Calculated properties

ωB97M-V//ωB97X-D3(BJ) predicts that gaseous GaCl2(PH3) (name: dichloro(phosphine)gallium) has a Ga 4s character of the orbital vacated on vertical ionization of 36 %, a Cl 3p character of the orbital vacated on vertical ionization of 26 %, a Ga 4p character of the orbital vacated on vertical ionization of 22 %, a P 3p character of the orbital vacated on vertical ionization of 5 %, a fraction of the vertically ionized orbital outside the occupied free-atom shells of 7 % and an rms radius of the orbital vacated by ionization without geometry relaxation of 2.0 Å.